Calculated properties

crystal	system	method	remark	result
F-covered monoclinic ZrO2(-111), 18.0 F atoms/nm²	reaction Zr* + 4 F* + 2 SiH4(g) → Zr vacancy + ZrH2F2(g) + 2 SiH3F(g) at a top Zr atom (originally bonded to 6 F; already out on the surface, 6.4 Å from its lattice site), after surface restructuring, in a cell of 1.33 nm²	rev-vdW-DF2//r2SCAN+rVV10	r2SCAN+rVV10 missed its lab check on which materials etch; the surface has many rebuilt forms, and lower ones may exist; the surface is metastable, as it has a lower form	overall reaction energy per atom removed 4.36 eV
α-cristobalite SiO2(101) with 4.9 single silanols per nm²	reaction O-WF5* + tBuOH → O-WF4(OtBu)* + HF (co-reactant's ligand exchange; following O-H* + WF6 → O-WF5* + HF; the grafted W is bonded to one O of the surface), 1.63 nm² cell	HSE06-D3(BJ)//r2SCAN+rVV10 with a ωB97M-V cluster correction	not checked against measurements	adsorption energy before reaction (negative if bound) -1.00 eV; reaction energy (from the separated reactants to the separated products) -0.53 eV; reaction energy (from the separated reactants to the adsorbed products, before desorption) -0.59 eV; desorption energy of the gaseous product 0.06 eV